{"compound": "AlHCl on Al/Ru-terminated RuAl(110)", "method": "rev-vdW-DF2", "shortest Al–Ru bond length between adsorbate and surface [Å]": 2.42, "shortest Al-Al bond length at the adsorbate/surface interface [Å]": 2.87, "shortest H–Ru bond length between adsorbate and surface [Å]": 1.67, "aluminum–chlorine bond length in the adsorbate [Å]": 2.10, "aluminum–hydrogen bond length in the adsorbate [Å]": 1.99}